First-principles data

| compound | case | theory | result |
|---|---|---|---|
| polar Pca2₁ phase of Hf0.5Zr0.5O2 with 6.25 cat.% Ga and compensating vacancies on 1.56% of O sites | (111) film, equibiaxial strain -1%, one SQS realization, cell contents Hf15Zr15Ga2O63 | r2SCAN+rVV10 | mean Born effective charge of Ga 3.49 e; mean Born effective charge of Hf 5.21 e; mean Born effective charge of Zr 5.30 e; mean Born effective charge of O -2.61 e |
| Ge-doped wurtzite GaN with Ge on 6.25% of cation sites and charge-compensating vacancies on 2.08% of cation sites | stress-free, Ga44Ge3N48 SQS supercell, one configuration | r2SCAN+rVV10 | mean Born effective charge of Ga (perpendicular to c) 2.64 e; mean Born effective charge of Ga (along c) 2.78 e; mean Born effective charge of Ge (perpendicular to c) 3.12 e; mean Born effective charge of Ge (along c) 3.22 e; mean Born effective charge of N (perpendicular to c) -2.62 e; mean Born effective charge of N (along c) -2.75 e |